When an In atom (bonded to 6 O; 3.73 Å from the defect) at an O vacancy (charge +2; the missing O was bonded to 1 In, 1 Ga and 1 Zn; nearest metals In at 2.2 Å, Ga at 2.5 Å, Zn at 2.7 Å, Zn at 2.7 Å and In at 3.5 Å) in non-crystalline In–Ga–Zn oxide with [In]:[Ga]:[Zn] = 3:2:1 is calculated with DFT-r2SCAN (remark: not checked against measurements; a learned potential made the glass; without the cell's charged background, about 0.2 eV higher per unit of positive charge; with the core hole its sign may differ), the initial-state In 1s binding-energy shift (relative to its element's mean in the defect-free film) is -0.34 eV and the initial-state In 1s binding-energy shift (relative to the same atom without the defect) is 0.04 eV.
When an In atom (bonded to 6 O; 3.77 Å from the defect) at an O vacancy (charge +2; the missing O was bonded to 4 In; nearest metals In at 2.4 Å, In at 2.4 Å, In at 2.5 Å, In at 2.6 Å and Zn at 3.7 Å) in non-crystalline In-Zn oxide of metal composition In:Zn = 5:1 is calculated with DFT-r2SCAN (remark: not checked against measurements; a learned potential made the glass; without the cell's charged background, about 0.2 eV higher per unit of positive charge; with the core hole its sign may differ), the initial-state In 1s binding-energy shift (relative to its element's mean in the defect-free film) is 0.37 eV and the initial-state In 1s binding-energy shift (relative to the same atom without the defect) is -0.04 eV.
When an In atom (bonded to 6 O; 2.77 Å from the defect) at an O vacancy with one H 4.2 Å away (charge -1; as H on metal; the missing O was bonded to 2 In and 2 Ga; the metals nearest to the vacant site are In at 1.6 Å, Zn at 1.8 Å, Ga at 1.9 Å, Ga at 3.1 Å and Ga at 3.6 Å) in non-crystalline In–Ga–Zn oxide with [In]:[Ga]:[Zn] = 2:3:1 is calculated with DFT-r2SCAN (remark: not checked against measurements; a learned potential made the glass; it may ionize in a larger cell; metals trap two of the electrons, and in HSE06 such forms are almost never as stable as charge +1; without the cell's charged background, about 0.2 eV higher per unit of positive charge; with the core hole its sign may differ), the initial-state In 1s binding-energy shift (relative to its element's mean in the defect-free film) is 0.05 eV and the initial-state In 1s binding-energy shift (relative to the same atom without the defect) is 0.16 eV.
When an In atom (bonded to 5 O; 2.86 Å from the defect) at an O vacancy holding one H (charge -1; as H on metal; the missing O was bonded to 2 In and 2 Zn; nearest metals In at 1.7 Å, Zn at 1.9 Å, In at 2.1 Å, Zn at 2.4 Å and Ga at 3.4 Å) in InGaZnO4 (amorphous, quench rate = 3 K/ps) is calculated with DFT-r2SCAN (remark: not checked against measurements; a learned potential made the glass; it may ionize in a larger cell; metals trap two of the electrons, and in HSE06 such forms are almost never as stable as charge +1; without the cell's charged background, about 0.2 eV higher per unit of positive charge; with the core hole its sign may differ), the initial-state In 1s binding-energy shift (relative to its element's mean in the defect-free film) is -0.32 eV and the initial-state In 1s binding-energy shift (relative to the same atom without the defect) is -0.10 eV.
When an In atom (bonded to 6 O; 3.94 Å from the defect) at an O vacancy holding one H (charge -1; as H on metal; the missing O was bonded to 4 In; nearest metals In at 2.0 Å, In at 2.2 Å, In at 2.4 Å, In at 2.6 Å and Ga at 3.4 Å) in non-crystalline In-Ga oxide of metal composition In:Ga = 2:1 is calculated with DFT-r2SCAN (remark: not checked against measurements; a learned potential made the glass; it may ionize in a larger cell; metals trap two of the electrons, and in HSE06 such forms are almost never as stable as charge +1; includes a lasting rearrangement of the glass; without the cell's charged background, about 0.2 eV higher per unit of positive charge; with the core hole its sign may differ), the initial-state In 1s binding-energy shift (relative to its element's mean in the defect-free film) is 0.47 eV and the initial-state In 1s binding-energy shift (relative to the same atom without the defect) is -0.04 eV.
We ran DFT-r2SCAN on an In atom (neighbours O at 2.09, 2.09, 2.18, 2.26, 2.28 and 2.32 Å; nearest metal Ga at 3.03 Å; 2.67 Å from the defect) at an O vacancy (charge +2; the missing O was bonded to 2 In and 2 Ga; nearest metals Ga at 2.0 Å, Ga at 2.1 Å, In at 2.6 Å, In at 2.7 Å and In at 3.6 Å) in amorphous In-Ga oxide (In:Ga = 3:1) (remark: not checked against measurements; a learned potential made the glass; without the cell's charged background, about 0.2 eV higher per unit of positive charge; with the core hole its sign may differ) and found that its initial-state In 1s binding-energy shift (relative to its element's mean in the defect-free film) is 0.17 eV and its initial-state In 1s binding-energy shift (relative to the same atom without the defect) is 0.25 eV.
We ran DFT-r2SCAN on an In atom (bonded to 5 O and 1 H; to 6 O without the defect; 1.96 Å from the defect) at an O vacancy holding one H (charge -1; as H on metal; the missing O was bonded to 1 In, 1 Ga and 1 Zn; nearest metals Zn at 1.5 Å, In at 2.1 Å, Ga at 2.5 Å, Zn at 3.3 Å and Zn at 3.4 Å) in non-crystalline In–Ga–Zn oxide with [In]:[Ga]:[Zn] = 5:1:3 (remark: not checked against measurements; a learned potential made the glass; it may ionize in a larger cell; metals trap two of the electrons, and in HSE06 such forms are almost never as stable as charge +1; without the cell's charged background, about 0.2 eV higher per unit of positive charge; with the core hole its sign may differ) and found that its initial-state In 1s binding-energy shift (relative to its element's mean in the defect-free film) is -0.49 eV and its initial-state In 1s binding-energy shift (relative to the same atom without the defect) is -0.04 eV.
When an In atom (bonded to 6 O; 3.21 Å from the defect) at an O vacancy (charge +2; the missing O was bonded to 2 In and 1 Ga; nearest metals Ga at 1.7 Å, In at 2.1 Å, In at 2.3 Å, In at 3.2 Å and Ga at 3.3 Å) in non-crystalline In–Ga–Zn oxide with [In]:[Ga]:[Zn] = 3:1:1 is calculated with DFT-r2SCAN (remark: not checked against measurements; a learned potential made the glass; without the cell's charged background, about 0.2 eV higher per unit of positive charge; with the core hole its sign may differ), the initial-state In 1s binding-energy shift (relative to its element's mean in the defect-free film) is -0.18 eV and the initial-state In 1s binding-energy shift (relative to the same atom without the defect) is 0.03 eV.
When an In atom (bonded to 6 O; 3.08 Å from the defect) at an O vacancy with one H 2.8 Å away (charge -1; as H on metal; the missing O was bonded to 4 In; the metals nearest to the vacant site are In at 1.8 Å, In at 2.1 Å, In at 2.1 Å, In at 2.6 Å and In at 3.7 Å) in amorphous In2O3 is calculated with DFT-r2SCAN (remark: not checked against measurements; a learned potential made the glass; it may ionize in a larger cell; metals trap two of the electrons, and in HSE06 such forms are almost never as stable as charge +1; without the cell's charged background, about 0.2 eV higher per unit of positive charge; with the core hole its sign may differ), the initial-state In 1s binding-energy shift (relative to its element's mean in the defect-free film) is 0.01 eV and the initial-state In 1s binding-energy shift (relative to the same atom without the defect) is 0.12 eV.